Computed values

Compound	Space group	Functional	Bulk modulus [GPa]
YScCO	P63mc	MACE-MPA-0+D3(BJ) (machine-learned potential)	136
BaCaAuAg	F-43m	PET-OMat-S (machine-learned potential)	34
V3ZnC2	P63/mmc	PET-MAD-S 1.6 (machine-learned potential)	164
B7AlN4P4	P3m1	PET-OMat-S (machine-learned potential)	196
BaBe2P2	P-3m1	GGA-PBEsol	73
Ba4BiAs3O10	P1	SevenNet-0+D3(BJ) (machine-learned potential)	39
Ir8CoRu	P4/m	GGA-PBEsol	373
Ca2AuPd	P4/mmm	GGA-PBEsol	60
Ge2BiSbSe5	R3m	rVV10	36
CaSF	C2/m	SOGGA	66
GdZnAsO	R-3m	SevenNet-0 (machine-learned potential)	80
ScIn2N3	P3m1	PET-MAD-S 1.6 (machine-learned potential)	135